Q: What does vdW-DF3-opt2 give for rhombohedral GeIn₂S₂Te₂ (space group No. 160) (with the lattice vectors of SnIn₂S₂Te₂)?
A: The density of states within about 0.2 eV of the Fermi energy is 0.277 states/eV per atom.

Task: estimate the r²SCAN result for rhombohedral Ta₂IrCo₃ (space group No. 166).
Answer: density of states within about 0.2 eV of the Fermi energy 0.914 states/eV per atom, spin polarization around the Fermi energy -16.70 % and maximum local spin moment 1.640 μ_B

Task: estimate the LDA result for orthorhombic RuCo₅ (space group No. 65).
Answer: density of states within about 0.2 eV of the Fermi energy 1.822 states/eV per atom, spin polarization around the Fermi energy -11.27 % and maximum local spin moment 1.288 μ_B

Task: estimate the LDA (VWN) result for Sc6Ga2N (space group Fm-3m).
Answer: density of states within about 0.2 eV of the Fermi energy 0.845 states/eV per atom